DFT results

r²SCAN+rVV10 run on C22H28I2N4O2PtS2 (P-1) finished: average QTAIM atomic volume of I = 47.0 Å3
r2SCAN run on Pd7InBi2Te2 (I4/mmm) finished: Pd 4d orbital occupancy per atom = 9.3, centre of gravity of the occupied Pd 4d states with respect to the Fermi energy = -2.99 eV, In 5s orbital occupancy per atom = 1.2, centre of gravity of the occupied In 5s states with respect to the Fermi energy = -6.04 eV, In 5p orbital occupancy per atom = 2.0, centre of gravity of the occupied In 5p states with respect to the Fermi energy = -3.73 eV
HSE06 run on Ag2Sc2USe6 (C2/m) finished: calculated bandgap = 2.09 eV
r²SCAN+U run on MgFe3(PO4)3 (P1) finished: magnetic moment per atom = 0.00 μB/atom
r2SCAN run on FeCu5 (Amm2) finished: resistivity–mean free path product along the worst axis = 23.0 ×10⁻¹⁶ Ω m²
r2SCAN run on FeCo2 (P2/m) finished: average QTAIM atomic volume of Fe = 11.0 Å3, average QTAIM atomic volume of Co = 11.4 Å3
r2SCAN run on LaNiIrAs2 (P4/nmm) finished: plasma frequency = 4.01 eV, rms Fermi velocity ⟨v_F²⟩^(1/2) = 4.90 ×10⁵ m/s, ρλ = 15.8 ×10⁻¹⁶ Ω m², lowest free-carrier plasma energy = 2.24 eV, maximum plasma frequency = 4.66 eV, best-axis ρλ = 12.1 ×10⁻¹⁶ Ω m²
r2SCAN run on Fe2TiSb (Fm-3m) finished: calculated bandgap = 0.00 eV
r2SCAN run on MgCu2Ag (Pmmn) finished: modulus of rigidity (G) = 30.2 GPa, Young modulus = 82.4 GPa, Poisson ratio = 0.36, calculated density = 7.43 g/cm3, K = 101 GPa, universal elastic anisotropy index = 1.2
r2SCAN run on Ca3Au7Si4 (C2/m) finished: density of states at the Fermi level = 0.31 per eV per atom
HSE06 run on TlLaO (P4/nmm) finished: calculated bandgap = 0.00 eV
r2SCAN run on RuZn15 (P-6m2) finished: shortest Zn–Zn bond length = 2.63 angstrom, first-neighbor distance r(Ru–Zn) = 2.64 angstrom